DFT results

Task: estimate the DFT-HSE06 result for Cd₃BeTe₄ (Pmn2₁, No. 31).
Answer: volume 32 A^3/atom